Calculated properties

- gamma-InSe [R3m], -2% uniaxial strain parallel to [0001]: PBE+D3(BJ) unit-cell parameter a 4.053 Å, c-axis lattice parameter 24.42 Å, crystal density 5.559 g/cm^3, nearest-neighbor distance averaged over all atoms 2.662 Å, shortest bond length from Se to its first coordination sphere 2.661 Å, longest Se–X distance (X = first-shell neighbor) 2.662 Å; vs experiment: unstrained InSe (rhombohedral, R3m): a = 4.015 Å, density 5.59 g/cm³
- MgGd₂Pt₉ [R3m]: PBE+U unit-cell parameter a 5.376 Å, c-axis lattice parameter 26.53 Å